DFT results

| Crystal | Symmetry | Theory | E_form [eV per atom] |
|---|---|---|---|
| monoclinic Au2Sn2Y | P2_1/m | r²SCAN | -0.52 |
| tetragonal GdPRu2Si | I4mm | r²SCAN | -1.08 |
| monoclinic Br8Fe2La | Cm | r2SCAN+U+rVV10 | -1.18 |
| LaYGaAl | F-43m | r²SCAN | -0.51 |
| orthorhombic Al2NiSc | Cmcm | r²SCAN | -0.69 |
| monoclinic Ag2GeS2Se2Sr | C2 | r²SCAN | -0.83 |
| tetragonal AlHfNY2 | P4/mmm | r²SCAN | -0.94 |
| tetragonal AuMg8 | I4/mmm | r²SCAN | -0.13 |